Calculated properties

Compound & System & Functional & Remark & Result \\
\hline
amorphous SiO2 with 4.1 OH per nm² & surface O atom (bonded to Si, and to Ga of the adsorbate; 1.2 Å below the adsorbate-free surface's top heavy atom; one of 2 alike) beside the adsorbed product of the step O-H* + O-GaMe2* → (O)2GaMe* + CH4 (earlier: GaMe3 binds at O-H and loses Me as CH4), coverage 0.69 per nm² & r²SCAN ΔSCF on r²SCAN+rVV10 geometries & its lab check passed, but had no case like this; one small patch, and a learned potential made the glass; the surface is metastable, as it has a lower form; the product may have lower forms & O 1s core-level binding energy (CLBE, from the surface's pre-adsorption vacuum level, aligned to one measured peak) 537.05 eV; binding energy offset of the oxygen 1s photoemission peak from the substrate's own peak -1.16 eV; initial-state part of BE(O 1s) − BE(substrate O 1s) -0.86 eV; relaxation contribution to the O 1s chemical shift with respect to the substrate peak -0.30 eV \\
bare C54-TiSi2(001) & tricarbonyl(trimethylenemethane)ruthenium adsorbed, 1.57 nm² cell, gas at 10 Pa & transition-state theory on rev-vdW-DF2//r²SCAN+rVV10 & not checked against measurements; the slab has a lower form & base-10 logarithm of the equilibrium fractional coverage of the intact adsorbate at 250 °C, without reactions 0.0 \\